Computed values

alpha-GaN, complex formed by a hydrogen interstitial defect and gallium-site germanium (H_i–Ge_Ga), net spin 1 μB at charge +1 and 0 μB at charge 0, in a metastable form at charge +1 / hybrid DFT (HSE06) (remark: one charge is never the lowest (negative U); the pair isn't bound at some charges; such values missed their lab check) / energy released on relaxing charge state +1 from the equilibrium geometry of charge state 0 to its own 1.00 eV / S_HR in charge state +1, from the geometry of charge state 0 24 / ħΩ (charge +1, +1/0 configuration coordinate) 38 meV / energy released on relaxing charge state 0 from the equilibrium geometry of charge state +1 to its own 1.24 eV / S_HR in charge state 0, from the geometry of charge state +1 24 / ħΩ (charge 0, +1/0 configuration coordinate) 50 meV
monoclinic ZrO2 [P2_1/c], fluorine interstitial defect (F_i), net spin 2 μB at charge +1 and 1 μB at charge 0, in a metastable form at charge 0 / hybrid DFT (HSE06) (remark: the same atoms are lower as another defect; from an extrapolated curve; such values missed their lab check) / energy released on relaxing charge state +1 from the equilibrium geometry of charge state 0 to its own 1.20 eV / S_HR in charge state +1, from the geometry of charge state 0 32
wurtzite AlN, nitrogen-on-aluminum antisite (NAl), net spin 1 μB at charge -1 and 2 μB at charge -2 / DFT (r2SCAN) (remark: from an extrapolated curve; such values missed their lab check) / energy released on relaxing charge state -2 from the equilibrium geometry of charge state -1 to its own 3.51 eV
monoclinic HfO2, hydrogen interstitial defect (H_i), net spin 1 μB at charge 0 and 0 μB at charge -1 / hybrid DFT (HSE06) (remark: one charge is never the lowest (negative U); such values missed their lab check) / energy released on relaxing charge state 0 from the equilibrium geometry of charge state -1 to its own 1.64 eV / S_HR in charge state 0, from the geometry of charge state -1 49 / ħΩ (charge 0, 0/-1 configuration coordinate) 30 meV / energy released on relaxing charge state -1 from the equilibrium geometry of charge state 0 to its own 2.01 eV / S_HR in charge state -1, from the geometry of charge state 0 48 / ħΩ (charge -1, 0/-1 configuration coordinate) 39 meV